At the r2SCAN+rVV10 level, the band of the Hf-Cl stretch of Cl bonded to Hf (mixed with the Hf-N stretch of NH2 bonded to Hf and Si; one mode per cell) at the reacting site after the step N-H* + HfCl4 → N-HfCl3* + HCl on a-Si3N4 with NH2 and NH surface densities of 4.3 and 4.3 nm⁻² (cell covering 1.2 square nanometres) (remark: such values missed their lab check in r2SCAN+rVV10; one small patch, and a learned potential made the glass; the product may have lower forms; less sure, as it couples to atoms that were held) shows a harmonic frequency of 373 cm-1.

According to DFT-r2SCAN, an O atom (neighbours Ga at 1.85 Å (which has 4 O), Ga at 1.90 Å (3 O), In at 2.16 Å (5 O), Zn at 2.40 Å (5 O); 3.81 Å from the defect) at an O vacancy holding one H (charge 0; as H on metal; the missing O was bonded to 2 Ga and 1 Zn; nearest metals Ga at 2.0 Å, Zn at 2.0 Å, Ga at 2.1 Å, Ga at 3.4 Å and Zn at 3.9 Å) in a-In–Ga–Zn–O with cation ratio In:Ga:Zn = 1:3:2 (remark: a learned potential made the glass; this form is never the stable one in HSE06) has a local s spin magnetization inside the PAW sphere of 0.007 electrons and a p-orbital spin population in the atom's PAW sphere of 0.046 electrons.

At the PBEsol (partly with r2SCAN force constants) + T-matrix level, As on C's site in C (space group Fd-3m) (charge +1) (remark: not checked against measurements; from a small supercell, whose images affect the defect strongly) shows a first (lowest) phonon-scattering resonance frequency, from phase shifts, whether sharp or broad of 9.0 THz.

At the r2SCAN+rVV10 level, the etch step H(g) → H (on the site's neighbour Si), with the surface's Si-Si parted (the first reaction of H• near the Si-Si back bond of (*Si)2(*SiH)SiH; biaxially strained by -2%) on Si(100)-2×1 with the dangling bond of every dimer atom saturated by one H (computational cell spanning 1.14 nm² in the surface plane) (remark: its k-points omit Γ, so the gap may be too wide) shows a highest occupied orbital energy of the initial slab on the absolute vacuum scale of -5.05 eV and an E_LUMO − E_vac of the slab before reaction of -3.39 eV.

According to harmonic transition-state theory on optB88-vdW//rev-vdW-DF2, the bond-breaking step CH3CCHCCH2* → CH2CCH* + CH3C* on the Al/Cu-terminated (101) slab of θ-CuAl2 (remark: the same calculation in rev-vdW-DF2 missed its lab check on barriers; the surface itself rearranges; a much lower path may exist) has a log10(k_1/s⁻¹), forward step, T = 200 °C of -5.2, a log10(k_1/s⁻¹), forward step, T = 300 °C of -2.0, a log10(k_1/s⁻¹), forward step, T = 400 °C of 0.2 and a log10 of the backward rate constant in site⁻¹ s⁻¹ at 300 °C and unit coverages of 4.0.

According to r2SCAN on r2SCAN+rVV10 geometries, c-CeO2(100) (fluorite, Fm-3m, free-standing slab, 6 cation layers) (in-plane cell optimized, areas taken as A_0 (as cut), no surface passivation) (remark: not checked against measurements) has a surface energy (mean of both faces) of 1.53 J m⁻², a relative energy vs. bulk cubic Fm-3m phase of 467.4 meV per cation and an absolute vacuum-level difference between the two surfaces of 0.00 eV.

At the r2SCAN on HSE06 geometries level, Os on Zr's site in monoclinic ZrO2 (space group P21/c) (charge -1, spin 1/2, about C1 symmetry, nucleus: O with 3 Zr at 2.09 to 2.15 Å, 2.74 Å from the atom with the most spin) shows an electric quadrupole interaction constant eQV_zz/h of O-17 of 1.25 MHz and a N↑ − N↓ in the atom's Voronoi cell of 0.048 electrons.

At the r2SCAN on HSE06 geometries level, the La(Al)–F(O) center in alpha-aluminum oxide (charge 0, spin 1/2, about C1 symmetry, nucleus: O with 4 Al at 1.87 to 2.01 Å, 2.01 Å from the atom with the most spin) (remark: this charge is never the stable one) shows an electric quadrupole interaction constant eQV_zz/h of O-17 of 2.22 MHz and a N↑ − N↓ in the atom's Voronoi cell of 0.032 electrons.

At the harmonic transition-state theory on rev-vdW-DF2 level, the reaction MoCl5* + SiH3* → MoCl4* + SiH3Cl* on Si-terminated Mo5Si3(110) (remark: this method missed its lab check on barriers; a bond is so stretched that an adsorbate may be little more than its pieces; a much lower path may exist; only an estimate, as no saddle converged; further bonds break past the saddle) shows a log10 of the backward rate constant in site⁻¹ s⁻¹ at 300 °C and unit coverages of -10.4.

According to r2SCAN+rVV10, the ligand transfer F* + Zn(CH3)2 → CH3* + ZnF(CH3), which hands CH3 to a top Ga atom (originally bonded to 3 F and 2 O) on surface-fluorinated β-Ga2O3(010), 11.6 F nm⁻² (simulation cell with a 1.37 nm² cross-section parallel to the surface) (remark: the product has a lower form; the surface is metastable, as it has a lower form) has a bond length of the newly formed C–Ga bond in the product state of 1.94 Å.

At the PBE0-D3(BJ) on r2SCAN+rVV10 geometries level, the reaction Ca-O + HF → Ca-F + H-O of one molecule with one Ca-O bond in CaMgSi2O6 glass (one Ca–O bond (2.31 Å, chosen for a low saddle-point energy), Ca under attack 6-fold coordinated by O, leaving O shared by 1 Si and 2 Ca at 108° and 132° to the bond) (remark: the same calculation in r2SCAN+rVV10 missed its lab check on reaction energies; a learned potential made the glass; other bonds change too; the search is unsure in glasses with a metal; the molecule falls apart with no barrier; the attacked bond doesn't fully break) shows a ΔE_rxn (vs. free molecule + empty glass, negative = favourable) of -1.55 eV.

According to harmonic transition-state theory on optB88-vdW//rev-vdW-DF2, the surface reaction Rh(cyclo[C(CHCH3)CHCHCHCH])(chd)(ads) → Rh(chd)(ads) + cyclo[C(CHCH3)CHCHCHCH](ads) on Rh(111) (chd: 1,3-cyclohexadiene) (remark: the same calculation in rev-vdW-DF2 missed its lab check on barriers) has a log10 of the backward rate constant in site⁻¹ s⁻¹ at 300 °C and unit coverages of 3.6.

According to HSE06 + one-dimensional multiphonon theory, N(O) in zircon-type ZrSiO4 (net magnetization 1 μB (q = 0), 0 μB (q = -1)) (remark: from an extrapolated curve; other routes probably dominate; such values missed their lab check badly, and real capture can be far faster) has a direct multiphonon hole capture cross-section at room temperature, charge state -1 of 2.8e-16 cm², a direct multiphonon hole capture cross-section at 150 K, charge state -1 of 2.1e-16 cm², a direct multiphonon hole capture cross-section at 450 K, charge state -1 of 5.4e-16 cm², a direct multiphonon rate coefficient for hole capture at room temperature into the defect with initial charge q = -1 of 1.7e-09 cm³/s and an E_a of the hole-capture cross-section σ_p(T) around 300 K (initial charge state q = -1) of 0.03 eV.

At the DFT-HSE06 level, an O vacancy with added H near the interface of amorphous La2O3 on amorphous SiO2 (1.6 Å into the amorphous SiO2 from interface 1) (remark: one site in one model; not checked against measurements) shows an E_b(H) at constant q = 0 (vs. free H atom, E_b > 0 means bound) of 1.21 eV and an E_bind of H (isolated-atom reference, positive = stable against loss of the atom), E_F at the amorphous La2O3 CBM of 3.12 eV.

According to CCSD(T)//ωB97X-D3(BJ), the gas-phase ligand exchange GeH4 + SiCl4 → GeH3Cl + SiHCl3 (remark: not checked against measurements; its basis overbinds saddles with such heavy atoms, so the barrier is probably too low) has an activation enthalpy ΔH‡ at 298 K for the singlet pathway from isolated reactants of 209.3 kJ/mol.

According to DFT-r2SCAN, N(i) in alpha-niobium dioxide (space group I4_1/a) (remark: this charge state isn't settled) has a d_NN(N–Nb) at q = +3 of 2.09 Å, a d_NN(N–Nb) at q = +1 of 2.10 Å and a d_NN(N–Nb) at q = -3 of 2.09 Å.

At the r2SCAN+rVV10 level, the band of the bend of OH bonded to Hf and Si (mixed with the Si-O stretch of O bonded to Hf and Si; 2 modes per cell) at the reacting site after the step O-HfI3* + NH3 → O-HfI2(NH2)* + HI (earlier: HfI4 binds at O-H and loses I as HI) on hydroxylated α-cristobalite SiO2(101) (single silanols, 4.9 OH/nm²) (cell covering 1.6 square nanometres) (remark: not checked against measurements; the product may have lower forms) shows an IR intensity per cell with the field normal to the surface of 580 km/mol.

At the DFT-r2SCAN level, an In atom (bonded to 5 O; to 6 O without the defect; 3.15 Å from the defect) at an O vacancy holding two H (charge +2; as one H on metal and a hydroxyl; the missing O was bonded to 2 In, 1 Ga and 1 Zn; nearest metals Zn at 1.8 Å, Ga at 1.9 Å, In at 2.8 Å, In at 2.8 Å and In at 3.2 Å) in amorphous In-Ga-Zn oxide (In:Ga:Zn = 3:2:1) (remark: such values missed their lab check, which had only other elements; a learned potential made the glass) shows a ¹¹⁵In quadrupole coupling C_Q (eQV_zz/h) of 330 MHz and a η_Q of 0.64.

At the PBEsol ΔSCF on r2SCAN+rVV10 geometries level, a surface Hf atom (bonded to 6 O, and to Cl of the adsorbate; 1.6 Å below the adsorbate-free surface's top heavy atom; one of 2 alike) beside intact adsorbed AlMeCl2 on hydroxylated monoclinic HfO2(-111), with 2.3 terminal OH and 2.3 bridging OH per nm² (coverage 0.76 per nm²) (remark: its lab check passed, but had no case like this; a bond of the surface opens; less sure for a transition metal in a compound) shows a Hf 4f7/2 chemical shift referenced to the substrate's own Hf 4f7/2 line of 0.15 eV.

According to r2SCAN on HSE06 geometries, a pair made of a substitutional vanadium impurity at the Si site and a substitutional Mg impurity at the Si site in 4H-silicon carbide (4H polytype, charge 0, spin 1/2, on the hexagonal site of Si and the quasi-cubic site of Si, about C1 symmetry, nucleus: Si with 4 C at 1.85 to 1.89 Å, 1.85 Å from the atom with the most spin, the lower in isotropic coupling's size of 2 such) has a N↑ − N↓ in the atom's Voronoi cell of 0.000 electrons.

At the PBEsol on HSE06 geometries level, B on Si's site next to P on Si's site in HfSiO4 (space group I41/amd) (charge -1, spin 1/2, about C1 symmetry, nucleus: B with 4 O at 1.50 to 1.51 Å, part of the defect, 3.79 Å from the atom with the most spin) (remark: this charge is never the stable one) shows a ¹¹B isotropic HFCC of -0.07 MHz, an A_dip(¹¹B) (A∥ = A_iso + 2A_dip) of 0.28 MHz, a C_Q(¹¹B) of -0.20 MHz and a N↑ − N↓ in the atom's Voronoi cell of 0.000 electrons.

At the one-shot HSE06 on r2SCAN+rVV10 orbitals and geometries level, a free-standing (001) film of 6 cation layers cut from monoclinic (P21/c) HfO2 (2×1 cell, bare, doped with 1 Al for Hf and 1 F for O per 53 Å² cell, dopants in the second cation layer) (remark: not checked against measurements) shows a solution energy per Al, taking up corundum and HF and giving off monoclinic HfO2 and H2O of -0.006 eV per Al.

At the r2SCAN-D4//ωB97X-D3(BJ) level, the gas-phase silylation reaction Ta((CH3)3CN)(N(CH3)2)3 + SiHCl3 → Ta((CH3)3CN)(N(CH3)2)2(SiCl3) + HN(CH3)2 (remark: not checked against measurements) shows an enthalpy change of the reaction at 298 K of 46.0 kJ/mol.

According to DFT-r2SCAN, HfO2:(Y,Nb) in the polar Pca2₁ phase, on 6.25% and 6.25% of cation sites respectively (epitaxial constraint: polar phase (001), biaxial strain 0%, orientation of lowest energy for this phase, 1 SQS, Hf28Y2Nb2O64) (remark: not checked against measurements) has a minimum pseudocubic lattice parameter of 5.043 Å, an intermediate pseudocubic lattice parameter of 5.072 Å and a length of the longest pseudocubic cell edge of 5.257 Å.